Simulation summary

According to BEEF-vdW, BiAsSe (C2/m) (external pressure of 1.5 GPa) has a volume per atom of 28 Å3/atom.